zinc-blende InN | r2SCAN meta-GGA | total energy per atom referenced to the wurtzite (B4) structure: 13.05 meV atom⁻¹